Calculated properties

Task: estimate the DFT (r2SCAN) result for NaTaO2 in P63/mmc.
Answer: computed minimum vertical band gap 1.873 eV

Task: estimate the r²SCANh result for monoclinic InGa$_6$P$_4$Sb$_3$ in Cm (+1% uniaxial strain along [010]).
Answer: computed minimum vertical band gap 0.867 eV and median optical transition energy 4.338 eV